Crystal  Space group  System  Theory  Remark  Result
m-HfO2  -  complex formed by O-site N and O-site C (NO–CO), charge 0, spin 1/2, on the O site with 4 Hf at a mean 2.20 Å and the O site with 3 Hf at a mean 2.08 Å, about C1 symmetry, nucleus: Hf with 6 O at 2.07 to 2.19 Å and 1 N at 2.35 Å, 2.99 Å from the atom with the most spin  DD-PBE0 on HSE06 geometries  this charge is never the stable one; the isotropic part lacks core polarization  isotropic hyperfine coupling constant of ¹⁷⁷Hf 37.4 MHz; dipolar ¹⁷⁷Hf hyperfine coupling constant T (A∥ = a_iso + 2T) 3.46 MHz
the reactant complex of the gas-phase reaction SiCl(CH3)3 + Si(OOH)(OSiH3)3 → Si(CH3)3(OOSi(OSiH3)3) + HCl  -  singlet; second reactant: a molecular model of a hydroperoxide; surface modeled: silica  r2SCAN-D4//ωB97X-D3(BJ)  not checked against measurements  enthalpy change from the free reactants at 298 K -28.2 kJ mol⁻¹
gas-phase reaction B(allyl)Me2 → BMe2 + allyl  -  -  PBE0-D3(BJ)  -  d_min(B-C) to the leaving ligand in the reactant 1.579 Å; r_max(B–C), leaving ligand, reactant 3.669 Å; overall Wiberg-Mayer bond order between the leaving ligand and the rest of the complex 1.01; relaxed bond force constant k_relaxed for the bond that dissociates 340 N/m; Bader charge of the leaving ligand in the reactant -0.67 e; electronic bond dissociation energy without fragment relaxation 446 kJ mol⁻¹
ZrCl4 adsorbed on a free monolayer of WS2  -  coverage 0.72 per nm², intact  r2SCAN+rVV10  -  surface distortion energy 0.00 eV; energy cost of distorting the adsorbate from its free geometry to its adsorbed geometry 0.01 eV; interaction energy of adsorbate and substrate frozen in their adsorbed geometries -0.45 eV; E_ads,nl (nonlocal dispersion part of the adsorption energy) -0.34 eV; ZPE change on adsorption 0.01 eV; top harmonic vibrational wavenumber of the adsorbate 421 cm^-1
substitutional Ge on the Te site in freestanding 2H-MoTe2 monolayer  -  -  HSE06  such sites, shapes and spins missed their lab check  μ_spin, net, at charge +1 1 μB; shortest Ge–Mo bond length, charge state +1 2.49 Å; Bader partial charge on the Ge atom, cell charge +1 0.00 e; μ_spin, net, at charge 0 0.0 μB; shortest Ge–Mo bond length, charge state 0 2.49 Å; Bader partial charge on the Ge atom, cell charge 0 0.01 e
SiCl2N(C(CH3)(NCH3))(CH3)* → Me-amd* + SiCl2* on the Si-terminated CoSi2(111) surface  -  Me-amd: N,N'-dimethylacetamidinate  harmonic transition-state theory on optB88-vdW//rev-vdW-DF2  the same calculation in rev-vdW-DF2 missed its lab check on barriers  log10 of the rate constant of the forward reaction in s⁻¹ at 200 °C 3.9; log10 of the rate constant of the forward reaction in s⁻¹ at 300 °C 5.4; log10 of the rate constant of the forward reaction in s⁻¹ at 400 °C 6.4; log10(k_rev/s⁻¹) at 300 °C, per site at unit coverages 8.3
Nd-substituted rutile TiO2 (12-f.u. supercell, 2 Nd_Ti, 1 oxygen vacancy)  -  most stable configuration found, cell and ions fully relaxed, P1 symmetry, ideal rutile axes (a ≤ b)  LDA  not checked against measurements; the rutile cell is partly reconstructed; the rutile cell can't hold a distortion that may lower it  length of lattice vector a 4.473 Å; unit-cell dimension b 4.618 Å; c-axis lattice constant 3.112 Å; V/f.u. 31.97 Å^3; maximum lattice angle deviation from 90° 4.3 deg
C11b MoSi2 bicrystal with Zn-for-Mo substitution at its (112)[1-10] symmetric tilt boundary  -  1.22 solutes per nm² of boundary  r²SCAN  -  minimum Zn-Si internuclear distance 2.53 Å; minimum Zn-Mo internuclear distance 2.98 Å; extra boundary-normal displacement of the grains compared with the clean boundary (positive = expansion) 0.06 Å
clean NiSi(010) facet (space group No. 62 in the Pnma setting, shortest lattice vector b)  -  reaction Ru(tmm)(CO)3 → Ru(tmm)(CO)2* + CO* (Ru(tmm)(CO)3 = tricarbonyl(trimethylenemethane)ruthenium) at a full inhibitor layer of aniline (bound by aniline → C6H6N* + H*; 2.7 per nm²), less one molecule per cell,, 1.13 nm² periodic slab, gas held at 10 Pa  transition-state theory on optB88-vdW//r2SCAN+rVV10  not checked against measurements; from a constrained structure, not a true saddle; other bonds change too; the product can fall back, so it assumes a further step that takes 1 s; the slab has a lower form; the top may be a constrained point on the way into the layer; with estimated vibrations  log₁₀ of the net reaction rate per surface site (s⁻¹) at 150 °C, side reactions ignored -1.9; log₁₀ of the net reaction rate per surface site (s⁻¹) at 250 °C, side reactions ignored -3.7; log₁₀ of the net reaction rate per surface site (s⁻¹) at 350 °C, side reactions ignored -5.6
gaseous GaMe(O2CH)  -  name: (formato)(methyl)gallium  ωB97X-D3(BJ)  -  Hirshfeld atomic charge of Ga 0.39 e; Hirshfeld charge of the methyl ligand -0.12 e; Hirshfeld charge on the formato ligand -0.28 e; net Hirshfeld spin population at the Ga site 0.73; Hirshfeld spin population ρs(CH₃) 0.17; Hirshfeld spin population on the formato ligand 0.10
rutile TiO2 with 1 Lu for Ti and 1 interstitial H in 8 formula units  -  lowest arrangement found, stress-free, space group P1, the ideal rutile cell's axes a ≤ b, single domain at 0 K and fixed strain  PBEsol  the same calculation in r2SCAN+rVV10 missed its lab check; undoped rutile TiO2 comes out much too soft  mean static relative permittivity 79.5; static k-value in the a direction 72.4; static relative permittivity along the b axis 77.8; static εr along c 88.3
HF adsorbed on clean Ge(100)-p(2×2) with tilted dimers, 6.3 molecules nm⁻²  -  reaction HF(g) → HF(surface, split or whole), 1.28 nm^2 surface supercell  r2SCAN+rVV10  this method missed its lab check on metals; a rebuilt layer, which a real surface needn't reach  mean energy change of the reaction on going from zero to this coverage -1.17 eV; average ΔE of reaction over the coverage range from 4.7 per nm² to the present coverage -0.42 eV
a-Si3N4 with 4.3 NH2/nm² and 4.3 NH/nm²  -  reaction N-H* + Ru(tmm)(CO)3 → N-Ru(CO)3(tmm·H)* (Ru(tmm)(CO)3 = tricarbonyl(trimethylenemethane)ruthenium) at a full inhibitor layer of trichloro(propyl)silane (bound by Si(nPr)Cl3 + H* → SiC3H7Cl2* + HCl; 2.6 per nm²), simulation cell cross-section 1.16 nm²  optB88-vdW//r2SCAN+rVV10  not checked against measurements; a higher saddle may lie on the way; from a constrained structure, not a true saddle; its edge-sharing tetrahedra may be unusually reactive; one patch of a glass that a learned potential made; the slab has a lower form  apparent barrier (transition state vs. separated reactants) 2.03 eV; reaction barrier from the adsorbed state 2.86 eV; increase in TS energy caused by the inhibitor, relative to the uninhibited surface, each at its best site 1.90 eV
non-crystalline InGaZnO4 formed by cooling at 270 kelvin per picosecond  -  O atom (bonded to 1 In, 1 Ga and 2 Zn; to 1 In, 1 Ga and 1 Zn without the defect; 3.09 Å from the defect) at interstitial H (charge -1; as H on metal; nearest metals Ga at 1.6 Å, Ga at 2.0 Å, In at 2.6 Å, Zn at 3.5 Å and Zn at 3.5 Å)  r²SCAN  such values missed their lab check; a learned potential made the glass; usually not the lowest form at this charge  nuclear quadrupole coupling constant C_Q of ¹⁷O 2.33 MHz; asymmetry ηQ of the quadrupole coupling tensor 0.58
adsorbed AlF2I on Al/Co-terminated CoAl(110)  -  -  rev-vdW-DF2  this method missed its lab check; a pose with a barely broken bond is lower; some starts fell apart, so it may be short-lived  energy of adsorption (negative = exothermic) -1.91 eV; formation energy ΔEf with respect to solid aluminum and gaseous HF, HI and H2 -5.29 eV
the reaction SiI* + H* → HI* + Si* on Co/Si-terminated CoSi(100)  -  -  harmonic transition-state theory on rev-vdW-DF2  this method missed its lab check on barriers; the saddle is mainly another motion than the bond's breaking  200 °C forward rate constant per site at unit coverages, log10(k/s⁻¹) 1.0; 300 °C forward rate constant per site at unit coverages, log10(k/s⁻¹) 3.3; 400 °C forward rate constant per site at unit coverages, log10(k/s⁻¹) 4.8; log10(k_rev/s⁻¹) at 300 °C, per site at unit coverages 13.1
InGaZnO4 (R3m) with Si on 11.1% of the In sites (1.4×10²¹ cm⁻³)  -  crystal with Ga and Zn in separate layers, periodic array of neutral dopants, at the undoped r2SCAN lattice, site symmetry m  r²SCAN  not checked against measurements; the cell's shape limits the site symmetry  average distance from Si to its nearest neighbors 1.866 Å; smallest interatomic separation between Si and its nearest neighbors (NN) 1.855 Å; largest first-shell Si–neighbor separation 1.891 Å; Si off-center displacement 0.02 Å; mean bond distance between the atom to be replaced and its first neighbours in the perfect host crystal 2.188 Å
scission of surface-bound Rh(CH2CHCH2)(CO)2 into surface-bound Rh(CH2CHCH2)(CO) and CO on Rh(211)  -  -  RPBE//rev-vdW-DF2  -  activation barrier relative to the adsorbed reactant 0.05 eV; ETS − E(gas-phase reactant) -2.25 eV
elementary step Mo(CO)2* + * → Mo(CO)* + CO* on Si-terminated Mo3Si(110)  -  -  r2SCAN+rVV10//rev-vdW-DF2  the same calculation in rev-vdW-DF2 missed its lab check; no saddle, as the path falls straight to the products  activation energy along the proposed path, from the adsorbed reactant 0.45 eV
substrate-free Hf0.5Zr0.5O2 film with a thickness of 6 cation layers, cut parallel to the (010) plane of the polar Pca21 crystal  -  c as the polar axis, Hf and Zr alternating plane by plane, 1 O removed from each face of the 27 Å² slab cell with 2 F added for each one  one-shot HSE06 on r2SCAN+rVV10 orbitals and geometries  this method missed its lab check; the k-mesh can miss a band edge  bulk-referenced ionization potential (average of the two surfaces) 9.66 eV
adsorbed CH3NCH2 on Si/Ti-terminated Ti5Si3(0001)  -  -  r2SCAN+rVV10//rev-vdW-DF2  the same calculation in rev-vdW-DF2 missed its lab check; run without spin, with rev-vdW-DF2's change with spin added; the program warned about an electronic state  energy of adsorption (negative = exothermic) -3.06 eV; formation energy relative to CH4(g), NH3(g) and H2(g) 0.43 eV
aqueous conversion of [CoCl4(OH)]²⁻ (trigonal bipyramidal, quintet) to [CoCl4(OH)(H2O)]²⁻ (octahedral, singlet)  -  atom balance closed with H2O(liq)  LC-ωPBE-D3(BJ)/SMD//B3LYP-D4 with no outer waters  not checked against measurements  change in standard Gibbs free energy at 25 °C 44.6 kJ mol⁻¹
single gas-phase pair of neutral Tl and Bi atoms  -  μ < 0 if Bi is δ−, lowest-energy electronic solution found  scalar-relativistic r2SCAN  -  μ(R = 0.45 Å) 0.53 D; μ(R = 0.5 Å) 1.14 D; μ(R = 0.6 Å) 0.93 D; μ(R = 0.7 Å) 0.86 D; μ(R = 0.8 Å) 0.25 D; μ(R = 0.9 Å) -2.01 D
wurtzite Al0.75Sc0.25N doped with 16.7% Ga on the cation sites  -  (0001) thin film, +3% epitaxial strain, one Al28Sc12Ga8N48 SQS supercell, lowest unconstrained path found for ferroelectric switching of 48 f.u.  r²SCAN  not checked against measurements  ferroelectric switching barrier 59.0 meV per formula unit
In-Zn-O in the amorphous phase (In:Zn at. ratio 1:3)  -  Zn atom (neighbours O at 1.91, 1.91 and 1.92 Å; H at 1.80 Å; nearest metal Zn at 2.84 Å; 1.8 Å from the defect) at an O vacancy holding two H (charge +1; as two H on metals; the missing O was bonded to 1 In and 3 Zn; nearest metals In at 1.9 Å, Zn at 2.1 Å, Zn at 2.2 Å, Zn at 2.4 Å and In at 3.3 Å)  LAK on r2SCAN geometries  a learned potential made the glass; the structure isn't a minimum in HSE06; the isotropic part lacks core polarization; this form is never the stable one in HSE06  isotropic part of the ⁶⁷Zn hyperfine interaction -32.0 MHz; ⁶⁷Zn HFC tensor principal value of least magnitude -18.6 MHz; intermediate-magnitude ⁶⁷Zn A-tensor principal component -34.2 MHz; ⁶⁷Zn hyperfine principal value (largest in magnitude) -43.3 MHz
In-Ga-O in the amorphous phase (In:Ga at. ratio 1:1)  -  Ga atom (neighbours O at 1.85, 1.89, 1.89 and 2.02 Å; H at 1.76 Å; nearest metal In at 2.91 Å; 1.76 Å from the defect) at interstitial H (charge -1; as H on metal; nearest metals Ga at 1.8 Å, In at 2.0 Å, In at 2.7 Å, In at 3.1 Å and In at 3.4 Å)  r2SCAN ΔSCF  not checked against measurements; a learned potential made the glass; usually not the lowest form at this charge; includes a lasting rearrangement of the glass; without the cell's charged background, about 0.2 eV higher per unit of positive charge  ΔBE(Ga 2p) relative to the Ga mean in the defect-free film -0.40 eV
gaseous WI2  -  name: tungsten diiodide  PBE0-D3(BJ)//ωB97X-D3(BJ)  not checked against measurements; probably a little low, as the bonds to iodine come out too short  vertical electron affinity 1.93 eV; anion vertical detachment energy 2.34 eV
cubic Ir  Fm-3m  tensile axis [111], superimposed isotropic tension held at 2 GPa, remaining stresses relaxed, with the hydrostatically expanded crystal as the stress and strain reference  RPBE  past the first instability in r2SCAN  true stress at 7.5% tensile strain 31.9 GPa; true stress at 10% tensile strain 37.7 GPa; true stress at 12.5% tensile strain 40.9 GPa; true stress at 15% tensile strain 42.1 GPa; true stress at 17.5% tensile strain 42.3 GPa; true stress at 20% tensile strain 41.6 GPa
gaseous Ru(NH2)3  -  name: triamidoruthenium  ωB97X-D3(BJ)  -  Hirshfeld atomic charge of Ru 0.49 e; q_Hirshfeld per amido ligand -0.16 e; net Hirshfeld spin population at the Ru site 0.95; integrated Hirshfeld spin density on each amido ligand 0.01
La-doped wurtzite AlN with La on 25% of cation sites, filling adjacent (0001) planes one after another  -  supercell of Al36La12N48, σij = 0 for all components  r2SCAN+rVV10  not checked against measurements  unit-cell dimension a 3.262 Å; c-axis lattice parameter 5.474 Å
Be-substituted wurtzite AlN, 12.5% on cation sites, with 4.17% of N sites vacant to compensate  -  stress-free, Al42Be6N46 SQS supercell, one configuration  LDA  the same calculation in r2SCAN+rVV10 missed its lab check  ε∞ perpendicular to c 4.46; electronic dielectric constant along [0001] 4.68
amorphous InGaZnO_x (In/Ga/Zn molar ratio 5/1/3)  -  In atom (bonded to 6 O; 3.86 Å from the defect) at interstitial H (charge -1; as H on metal; nearest metals In at 1.8 Å, Zn at 1.9 Å, In at 2.7 Å, Zn at 2.8 Å and Zn at 3.6 Å)  r²SCAN  such values missed their lab check, which had only other elements; a learned potential made the glass; usually not the lowest form at this charge; the sign means little, as η is near 1  QCC C_Q for In-115 182 MHz; asymmetry ηQ of the quadrupole coupling tensor 0.95